Compound & Symmetry & System & Theory & Remark & Result \\
\hline
disordered RuO2 layer on Ru(0001), with 3.8 OH per nm² (a model of ruthenium's native oxide) versus methylated amorphous SiO2 (a model of SiOCH), with 2.8 Si-CH3 and 1.4 OH per nm² & - & initial uptake of tricarbonyl(trimethylenemethane)ruthenium after the inhibitor bis(dimethylamino)dimethylsilane (100 Pa; a layer with a one-molecule gap in each cell wherever it stays, which leaves SiOCH with none), precursor at 10 Pa & transition-state theory on rev-vdW-DF2//r²SCAN+rVV10 (no better than guessing on published processes) & this method missed its lab check on sticking probabilities; first steps on ideal surfaces, not a film's selectivity; one patch of a glass that a learned potential made; the limits are for a further step that takes 1 s or no time; the slab may have a lower form; this approach missed its lab check on selectivity; uptake on SiOCH may be too low; uptake on oxidised Ru is rough & log₁₀ of uptake rate on oxidized Ru over SiOCH (lower limit, 150 °C) 1.5; log₁₀ of uptake rate on oxidized Ru over SiOCH (lower limit, 250 °C) -1.5; log₁₀ of uptake rate on oxidized Ru over SiOCH (lower limit, 350 °C) -3.4; log10 of the oxidized-Ru/SiOCH uptake rate ratio, upper limit, at 150 °C 2.8; log10 of the oxidized-Ru/SiOCH uptake rate ratio, upper limit, at 250 °C 4.4; log10 of the oxidized-Ru/SiOCH uptake rate ratio, upper limit, at 350 °C 5.7 \\
Ruddlesden-Popper phase Sr$_{2}$TiO$_{4}$ with 1 La-for-Sr and 1 Na-for-Sr substitutions per 4 formula units & - & lowest arrangement found, stress-free, space group Cm, the ideal Ruddlesden-Popper cell's axes a ≤ b, single domain at 0 K and fixed strain & LDA & the same calculation in r2SCAN+rVV10 missed its lab check; the cell is polar, so this may be a frozen ferroelectric's response & Tr(ε$_{static}$)/3 46.1; a-axis static dielectric constant 62.3; static dielectric constant along b 57.6; total (ionic + electronic) dielectric constant in the c direction 18.5 \\
diamond cubic Si & - & N-vacancy complex (VSi–NSi), defect charge +1, point group C3v & r2SCAN & - & average distance between the defect N and its 3 neighbouring Si atoms in a supercell of 64 lattice sites sampled at a single k-point 1.839 Å; net integrated spin magnetization 0 μB \\
the gas-phase dissociation MoClBr⁻ → MoCl⁻ + Br & - & - & ωB97M-V//ωB97X-D3(BJ) & not checked against measurements; a ground state's spin is unsure & fragmentation energy at 0 K 4.61 eV \\
near-interface regular In–O bond, a-Al$_{2}$O$_{3}$ on a-InGaZnO$_{4}$ & - & 2.0 Å into the amorphous InGaZnO4 from interface 1, total charge 0, reaction: In-O + H2 → In-H + H-O & r²SCAN + transition-state theory with a kT/h prefactor & one path at one site in one model; the bonds that change differ from those named; not checked against measurements & log₁₀ of the forward reaction rate (s⁻¹) including zero-point energy at 125 °C 3.9; log₁₀ of the forward reaction rate (s⁻¹) including zero-point energy at 400 °C 7.8; log10(k$_{rev}$/s⁻¹) with zero-point energy correction at 125 °C -2.2; log10(k$_{rev}$/s⁻¹) with zero-point energy correction at 400 °C 4.2 \\
CoSi2 & Fm-3m & free-standing 0.75 nm thick (110) film, 4 atomic layers, with 5 N atoms/nm² adsorbed in an ordered layer on the top face & r2SCAN & - & N(E$_{F}$) per atom of the conductor 0.492 states/(eV atom) \\
tungstenite (WS$_{2}$) & P6$_{3}$/mmc, hexagonal & Ti at an interstitial site (Ti$_{\mathrm{i}}$) & r²SCAN+rVV10 with HSE06 band edges & a lower state may be missing; less sure for a partly filled d or f shell & (2+/+) charge transition level above the VBM 0.89 eV; (2+/+) charge transition level below the CBM 0.69 eV; (+/0) charge transition level above the VBM 1.56 eV; (+/0) charge transition level below the CBM 0.02 eV \\
oxidative addition Ir(acac)(g) + CH$_{3}$OH(g) → IrH(CH$_{3}$O)(acac)(g) & - & acac: acetylacetonate & ωB97X-D3(BJ) & - & ΔS$_{rxn}$ at 298 K and 1 bar -160.7 J/(mol K); reaction zero-point energy change ΔE$_{ZPE}$ -2.9 kJ/mol \\